DFT results

Crystal, Case, Method, Remark, Binding energy E_b of the hafnium 4f7/2 level with respect to the vacuum level of the surface without adsorbates (calibrated to one measured line) [eV]
OH-terminated α-cristobalite SiO2(101) bearing 4.9 single Si–OH groups per square nanometer, "Hf atom (in Cl3GaHHfO2; bonded to O and 3 Cl, and to O of the surface) of the adsorbed product of the step Ga-O-H* + HfCl4 → Ga-O-HfCl3* + HCl (earlier: GaMe3 binds at O-H and loses Me as CH4, then H2O replaces the grafted group's Me with OH, releasing CH4 (twice)), 0.61 nm⁻² coverage", HSE06 ΔSCF on r²SCAN+rVV10 geometries, "its lab check passed, but had no case like this; its calibration, in a metal, may not carry over; the product may have lower forms; less sure for a transition metal in a compound", 22.64
"hydroxylated monoclinic HfO2(-111), with 2.3 terminal OH and 2.3 bridging OH per nm²", "surface Hf atom (bonded to 6 O, and to C of the adsorbate; 1.6 Å below the adsorbate-free surface's top heavy atom) beside intact adsorbed hexafluorobutadiene, coverage 0.76 per nm²", PBEsol ΔSCF on r²SCAN+rVV10 geometries, "its lab check passed, but had no case like this; its calibration, in a metal, may not carry over; a bond of the surface opens; less sure for a transition metal in a compound", 20.69